First-principles data

When the reaction SiCl2N(CH3)2* → N(CH3)2* + SiCl2* on Sc/Si-terminated ScSi(010) (axes c < a < b) is calculated with RPBE//rev-vdW-DF2 (remark: not checked against measurements), the surface reaction energy ΔE, each adsorbate in its own cell is -0.23 eV.
When the step along [0001] on the (10-10) surface of Co in P63/mmc (unreconstructed, terrace ending in a close pair of planes, one layer high, from the vicinal (2-1-10) surface with terraces 3.7 Å wide, lowest-energy edge termination in PBEsol, whose least coordinated atom is Co with 7 neighbours) is calculated with DFT-PBEsol (remark: the same calculation in r2SCAN+rVV10 missed its lab check), the ledge formation energy per edge repeat unit is 644 meV and the step formation energy β per unit length is 162.5 meV/Å.
When Ga on Al's site in OsAl in Pm-3m (rich limits set by the pure elements or spontaneous vacancies, ignoring other compounds) is calculated with PBEsol on r2SCAN geometries (remark: not checked against measurements), the dissolution energy of Ga from bulk Ga (Os-rich) is 0.13 eV and the dissolution energy of Ga from bulk Ga (Al-rich) is 0.84 eV.
We ran optB88-vdW//rev-vdW-DF2 on SiHCl2 adsorbed on Si-terminated IrSi(011) (axes b < a < c) precovered with 8.9 Cl per nm² (surface cell area 1.57 nm²) (remark: the same calculation in rev-vdW-DF2 missed its lab check on clean surfaces; the layer rearranges into a higher form than its reference, and a lower one may exist; an adsorbed state may be short-lived) and found that its E_form (ref. HCl(g), SiH4(g), H2(g)) is -1.98 eV and its adsorption energy penalty vs. the clean surface (positive = weaker binding) is 1.25 eV.
When a H–H defect pair (H(i)–H(i)) in zincblende ZnS (charge 0, D2d symmetry, atom: one of the defect's two H, with 1 H as neighbours) is calculated with DFT (r2SCAN), the maximum eigenvalue of the atom's 3×3 on-site Hessian block (all other atoms frozen) is 34.4 eV/Å², the self-force constant along the middle principal axis with the rest of the lattice frozen is 1.83 eV/Å², the self-force constant along the softest principal axis with the rest of the lattice frozen is 0.55 eV/Å² and the ΔZPE (H − D, harmonic approximation) is 60 meV.
We ran G0W0@ωB97X-D3(BJ)//ωB97X-D3(BJ) on gaseous W(O)H2 (name: dihydridooxotungsten) (remark: not checked against measurements) and found that its BE of occupied level 7 (levels counted from the highest, degeneracies grouped) is 13.9 eV, its BE of occupied level 8 (levels counted from the highest, degeneracies grouped) is 13.9 eV and its BE of occupied level 9 (levels counted from the highest, degeneracies grouped) is 28.8 eV.
When the transition state of the gas-phase protolysis Ru(dmpd)2 + HI → Ru(dmpd)I + Hdmpd (singlet path, step 1 of 2; Hdmpd: 2,4-dimethyl-1,3-pentadiene, dmpd: 2,4-dimethylpentadienyl) is calculated with ωB97X-D3(BJ), the r_H–C (bond formed during the reaction) is 1.74 angstrom and the Mayer bond order of the H–C bond formed in the reaction is 0.17.
We ran LAK on r2SCAN geometries on an O atom (bonded to 1 In, 1 Ga and 1 Zn; 2.55 Å from the defect) at an O vacancy holding one H (charge -1; as H on metal; the missing O was bonded to 1 In and 2 Ga; nearest metals Ga at 1.9 Å, Ga at 2.0 Å, In at 2.3 Å, In at 3.0 Å and Zn at 3.5 Å) in amorphous mixed oxide of indium, gallium and zinc in the atomic proportions 2:1:1 (remark: such values missed their lab check; a learned potential made the glass; it may ionize in a larger cell; metals trap two of the electrons, and in HSE06 such forms are almost never as stable as charge +1) and found that its ¹⁷O C_Q is 4.14 MHz.
We ran r2SCAN+rVV10 on zinc blende AlN with Li on 12.5% of the cation sites and P on 12.5% of the cation sites (stress-free, one quasi-random Al36Li6P6N48 cell) and found that its average volume per cation is 20.42 Å³.
We ran rev-vdW-DF2//r2SCAN+rVV10 on the etch step (*Si)3SiBr + H2O(g) → (*Si)3Si(OH) + HBr(g) (H2O replacing Br) on Si(111), with one Br on each top Si atom (1.15 nm² cell) (remark: not checked against measurements) and found that its reactant adsorption energy (negative if bound) is -0.15 eV, its reaction energy from separated reactants to separated products is 0.13 eV, its reaction energy from separated reactants to adsorbed products is -0.18 eV and its E_des of the gaseous product is 0.31 eV.
We ran B3LYP-D4/C-PCM on the first intermediate in the aqueous cleavage of the Hf-N bond of HfF3-NHHf(OH)3 (a cluster model of the oxidised surface of a nitride of Hf) by H2O2 (keeping its O-O bond) (3 further explicit waters, etchant at 1 mol/L, a path on which the metal first binds the new group; at this point: with the bond whole and a new group other than water on the metal) and found that its d(Hf–N) for the bond to the leaving group is 2.289 angstrom.
We ran DFT (r2SCAN) on an In atom (bonded to 5 O; 3.70 Å from the defect) at interstitial H (charge +1; as a hydroxyl; nearest metals In at 2.5 Å, In at 2.6 Å, In at 2.6 Å, In at 3.0 Å and In at 3.4 Å) in amorphous In2O3 (remark: not checked against measurements; a learned potential made the glass; without the cell's charged background, about 0.2 eV higher per unit of positive charge; with the core hole its sign may differ) and found that its initial-state ΔBE(In 1s) vs. the In mean in the defect-free film is 0.41 eV and its initial-state In 1s core-level binding energy shift relative to the same atom in the defect-free structure is 0.06 eV.
We ran hybrid DFT (HSE06) on a Ti–F defect pair (Ti(Si)–F(C)) in 4H-SiC (4H polytype, charge 0, spin 1/2, on the hexagonal site of Si and the quasi-cubic site of C, about Cs symmetry, nucleus: C with 4 Si at 1.89 to 1.93 Å, 3.48 Å from the atom with the most spin, mean of 2 alike) and found that its ¹³C Fermi contact term a is 26.7 MHz, its ¹³C anisotropic hyperfine parameter b (A∥ = a + 2b) is 2.86 MHz, its Voronoi spin population of the atom is 0.034 electrons, its l = 0 projected spin population in the atom's PAW sphere is 0.004 electrons and its Np↑ − Np↓ in the atom's PAW sphere is 0.014 electrons.
We ran DFT (r2SCAN) on polar orthorhombic (Pca21) ZrO2 with Be on 3.12% of the cation sites and compensating vacancies on 1.56% of the O sites (clamped to the polar phase's (001) plane at -2% biaxial strain, in its own lowest orientation, one quasi-random Zr31BeO63 cell) (remark: not checked against measurements) and found that its calculated Eg (counting any defect levels) is 3.97 eV.
We ran DD-PBE0 on HSE06 geometries on Mn at an interstitial site in diamond-cubic Ge (at the measured lattice, charge +2, spin 5/2, about Td symmetry, nucleus: Mn with 10 Ge at 2.57 to 2.88 Å, part of the defect and with the most spin) and found that its Voronoi spin population of the atom is 4.051 electrons.
When an O atom (bonded to 1 In and 3 Zn at 1.96 to 2.19 Å) in amorphous In-Ga-Zn oxide (In:Ga:Zn = 2:1:2) (defect-free, quenched sample 5) is calculated with DFT (r2SCAN) (remark: such values missed their lab check; a learned potential made the glass), the ¹⁷O C_Q is -3.11 MHz and the quadrupole asymmetry parameter η is 0.21.
We ran r2SCAN on PBEsol geometries on P on Nb's site at the 1/2⟨111⟩ edge dislocation in Nb in Im-3m (Burgers vector 1/2⟨111⟩, line along ⟨112⟩, glide plane (110), one defect per 8.0 Å of line) (remark: this method missed its lab check in other metals) and found that its binding energy to the dislocation (positive = attractive) is 1.17 eV.
When AlN (wurtzite), Zn content 16.7% and Si content 16.7% of cation sites ((0001) film, biaxial strain ε = -1%, one quasi-random cation arrangement in an Al32Zn8Si8N48 cell) is calculated with r2SCAN+rVV10, the mean Bader charge on Si atoms is 3.15 e.
When fluorine-assisted abstraction CH3OH* + F* → CH3O* + HF* on Ir(211) precovered with 12.8 F per nm² (surface cell area 1.09 nm²) is calculated with RPBE//rev-vdW-DF2 (remark: the layer rearranges into a higher form than its reference, and a lower one may exist; it binds differently on the clean surface; the clean surface's value is doubtful; the top lies below the separated reactants or products), the ΔETS relative to the clean surface (gas-phase reference for both) is 0.74 eV.
We ran r2SCAN molecular dynamics on one impact of a neutral 15 eV Ar atom on free monolayer of h-BN (incident along the normal, aimed at a point 0.1 Å from the highest B atom, on a line that passes 0.10 Å from B at the top and 1.38 Å from N at the top, slab at 0 K, depths below the host's highest atom, negative above it) (remark: one trajectory, not a mean) and found that its slab kinetic energy at 1.3 fs is 0.00 eV, its slab kinetic energy at 8.9 fs is 0.00 eV, its slab kinetic energy at 16.6 fs is 0.03 eV, its slab kinetic energy at 26.2 fs is 1.09 eV, its slab kinetic energy at 29.8 fs is 2.78 eV and its slab kinetic energy at 61.9 fs is 6.00 eV.
We ran RPBE//r2SCAN+rVV10 on the reaction HCl(g) → Cl(surface) + 1/2 H2(g) on Au(111) surface carrying 1.1 adsorbed chlorine atoms per nm², with no termination before adsorption (0.87 nm² surface cell) (remark: r2SCAN+rVV10 missed its lab check) and found that its mean ΔE_rxn from zero up to this coverage is 0.36 eV.
We ran r2SCAN+rVV10//rev-vdW-DF2 on the reaction RhF6(g) + 3/2 Al(CH3)3(g) → Rh(s) + 3/4 Al(CH3)2F(g) + 3/4 AlF3(g) + 3 CH3F(g) (remark: this method missed its lab check, putting depositions too far uphill) and found that its electronic reaction energy ΔEr is -9.81 eV, its Gibbs reaction energy at 200 °C, all gases at 1 bar each is -10.91 eV, its Gibbs reaction energy at 300 °C, all gases at 1 bar each is -11.15 eV and its Gibbs reaction energy at 400 °C, all gases at 1 bar each is -11.39 eV.
When a shorted MIM capacitor with a wurtzite Al0.67Sc0.33N(0001) dielectric and Mo(110) electrodes (8 cation planes thick, ordered alloy with zigzag chains of the rarer cation, bcc Mo strained to fit the film, abrupt single-domain model, with 1/3 N added for each outermost cation at its top interface, polarized away from the top interface) is calculated with LDA on r2SCAN+rVV10 geometries (remark: the same calculation in HSE06 missed its lab check; an electrode reconstructed), the conduction-band offset from the electrode Fermi level (P away from the interface) is 0.89 eV, the n-type Schottky barrier with polarisation pointing towards the interface is 1.11 eV, the φBp at the interface where P points from the electrode into the film is 1.90 eV and the p-type SBH (polarization into the interface) is 1.68 eV.
We ran DD-PBE0 on HSE06 geometries on a Tc atom occupying a Sn lattice site in rutile SnO2 (charge 0, spin 3/2, about D2h symmetry, nucleus: O with 3 Sn at 2.06 to 2.07 Å, 3.81 Å from the atom with the most spin, mean of 4 alike) and found that its ¹⁷O A_iso is -1.90 MHz, its axial component of the ¹⁷O hyperfine tensor, (A∥ − A_iso)/2 is -0.29 MHz, its ¹⁷O quadrupole coupling constant is 6.61 MHz and its Voronoi spin population of the atom is 0.005 electrons.